First-principles data

- copper indium oxide CuIn2O4 [Fd-3m, cubic]: DFT (r2SCAN) lattice constant a 8.923 Å, density 6.678 g/cm³, mean distance to the nearest neighbour 2.068 Å
- Zr2HfGeO8 [Amm2, orthorhombic]: DFT (r2SCAN) lattice constant a 3.580 Å, lattice constant b 6.886 Å, lattice constant c 10.68 Å, density 7.083 g/cm³, mean distance to the nearest neighbour 1.957 Å
- Sb2Te2Se, ultrathin sheet: DFT (PBEsol) lattice constant a 4.161 Å, lattice constant b 9.647 Å, mean distance to the nearest neighbour 2.815 Å, height between the outermost atoms 6.613 Å, shortest distance from Se to its first shell of neighbours 2.625 Å, longest distance from Se to its first shell of neighbours 3.113 Å
- hafnium zirconium titanium oxide HfZrTi2O8 [P-4m2, tetragonal]: DFT (PBE) lattice constant a 3.509 Å, lattice constant c 10.51 Å, density 6.335 g/cm³, mean distance to the nearest neighbour 1.988 Å
- GaIn3Te2Se2 [P3m1, trigonal]: PBE+D3(BJ) lattice constant a 4.110 Å, lattice constant c 16.74 Å, density 5.608 g/cm³, mean distance to the nearest neighbour 2.692 Å, shortest distance from Ga to its first shell of neighbours 2.618 Å, longest distance from Ga to its first shell of neighbours 2.693 Å
- TaVS5 [I4mm]: DFT (PBE) lattice constant a 6.329 Å, lattice constant c 11.19 Å, density 2.907 g/cm³, mean distance to the nearest neighbour 2.240 Å, shortest distance from Ta to its first shell of neighbours 2.265 Å, longest distance from Ta to its first shell of neighbours 2.359 Å
- Zr3CN [R3c, rhombohedral], +3% biaxial strain in the (0001) plane: DFT (PBEsol) lattice constant a 5.826 Å, lattice constant c 15.50 Å, density 6.553 g/cm³, mean distance to the nearest neighbour 2.291 Å, shortest distance from Zr to its first shell of neighbours 2.284 Å, longest distance from Zr to its first shell of neighbours 2.344 Å
- Pt2HfSeTe5 [P3m1, trigonal]: PBE+D3(BJ) lattice constant a 3.971 Å, lattice constant c 16.71 Å, density 9.352 g/cm³, mean distance to the nearest neighbour 2.711 Å
- magnesium cadmium oxide Mg5CdO6 [C2/m, monoclinic], +1.5% biaxial strain in the (001) plane: DFT (PBEsol) lattice constant a 16.11 Å, lattice constant b 3.083 Å, lattice constant c 5.259 Å, density 4.460 g/cm³, mean distance to the nearest neighbour 2.128 Å, shortest distance from Cd to its first shell of neighbours 2.276 Å
- hafnium zirconium chloride HfZrCl8 [P2, monoclinic]: PBE+D3(BJ) lattice constant a 6.193 Å, lattice constant b 7.394 Å, lattice constant c 6.319 Å, density 3.352 g/cm³, mean distance to the nearest neighbour 2.386 Å, β of the conventional cell 108.7 °
- hafnium titanium oxide HfTiO4 [P-42_1m, tetragonal]: DFT (PBEsol) lattice constant a 4.703 Å, lattice constant c 6.149 Å, density 7.088 g/cm³, mean distance to the nearest neighbour 1.969 Å; vs experiment: HfTiO4 (Pbcn): density 7.21 g/cm³
- Hf2Nb2TiC5 [I4mm], at 6 GPa: DFT (PBEsol) lattice constant a 3.156 Å, lattice constant c 22.19 Å, density 9.775 g/cm³, mean distance to the nearest neighbour 2.184 Å, shortest distance from Nb to its first shell of neighbours 2.118 Å, longest distance from Nb to its first shell of neighbours 2.277 Å
- indium gallium aluminum nitride InGa3Al2N6 [P3m1, trigonal]: DFT (PBEsol) lattice constant a 3.204 Å, lattice constant c 15.82 Å, density 5.456 g/cm³, mean distance to the nearest neighbour 1.933 Å
- Mn2SSe [R-3m, rhombohedral], +1.5% biaxial strain in the (0001) plane: DFT (PBEsol) lattice constant a 3.713 Å, lattice constant c 17.45 Å, density 5.283 g/cm³, mean distance to the nearest neighbour 2.553 Å, shortest distance from Mn to its first shell of neighbours 2.512 Å, longest distance from Mn to its first shell of neighbours 2.674 Å
- Cu2Sr2SiGe [Pmm2, orthorhombic], -1% biaxial strain in the (001) plane: DFT (PBEsol) lattice constant a 4.069 Å, lattice constant b 4.561 Å, lattice constant c 7.189 Å, density 5.016 g/cm³, mean distance to the nearest neighbour 2.661 Å, shortest distance from Sr to its first shell of neighbours 3.261 Å
- HfZr3O8 [Amm2]: DFT (r2SCAN) lattice constant a 3.594 Å, lattice constant b 7.183 Å, lattice constant c 10.43 Å, density 7.159 g/cm³, mean distance to the nearest neighbour 2.068 Å, shortest distance from O to its first shell of neighbours 2.056 Å
- Co2Cu intermetallic [P-3m1, trigonal], +1.5% biaxial strain in the (0001) plane: DFT (PBEsol) lattice constant a 2.502 Å, lattice constant c 6.056 Å, density 9.179 g/cm³, mean distance to the nearest neighbour 2.424 Å, shortest distance from Co to its first shell of neighbours 2.385 Å, longest distance from Co to its first shell of neighbours 2.532 Å
- barium palladium oxide BaPdO2 [P4/mmm, tetragonal]: DFT (PBEsol) lattice constant a 4.080 Å, lattice constant c 3.773 Å, density 7.291 g/cm³, mean distance to the nearest neighbour 2.224 Å
- rhodium lead germanide Rh6PbGe [P-6m2, hexagonal], -1.2% biaxial strain in the (0001) plane: DFT (PBE) lattice constant a 5.561 Å, lattice constant c 4.496 Å, density 12.38 g/cm³, mean distance to the nearest neighbour 2.727 Å, shortest distance from Rh to its first shell of neighbours 2.678 Å, longest distance from Rh to its first shell of neighbours 2.883 Å
- cobalt nickel boride CoNiB [Fmmm, orthorhombic]: DFT (PBEsol) lattice constant a 4.160 Å, lattice constant b 6.951 Å, lattice constant c 7.001 Å, density 8.429 g/cm³, mean distance to the nearest neighbour 2.101 Å
- Co2Pd [Cmcm], spins ferromagnetic: DFT (PBEsol) lattice constant a 2.590 Å, lattice constant b 13.48 Å, lattice constant c 4.148 Å, density 10.29 g/cm³, mean distance to the nearest neighbour 2.461 Å
- benitoite-type ZrBaSi3O9, -1.5% biaxial strain in the (0001) plane: DFT (PBE) lattice constant a 6.744 Å, lattice constant c 10.27 Å, density 3.750 g/cm³, mean distance to the nearest neighbour 1.746 Å, shortest distance from O to its first shell of neighbours 1.625 Å, longest distance from O to its first shell of neighbours 1.653 Å; vs experiment: unstrained ZrBaSi3O9 (bazirite, P-6c2): density 3.82 g/cm³; unstrained ZrBaSi3O9 (benitoite structure, P-6c2): a = 6.755, c = 9.98 Å (X-ray powder diffraction)
- Pt3TiSSe7 [Pm, monoclinic], at 2 GPa: r2SCAN+D3(BJ) lattice constant a 6.237 Å, lattice constant b 3.642 Å, lattice constant c 10.68 Å, density 8.337 g/cm³, mean distance to the nearest neighbour 2.461 Å, shortest distance from Se to its first shell of neighbours 2.480 Å
- copper nickel fluoride Cu5NiF8 [R-3m, rhombohedral]: PBE+U lattice constant a 6.224 Å, lattice constant c 16.29 Å